HfZr5C3N3 in #8
functional: PBEsol
atomic volume: 12.2 Å³/atom

GeSn2N4 in #122
functional: PET-MAD-S 1.6 (machine-learned potential)
bulk modulus: 111 GPa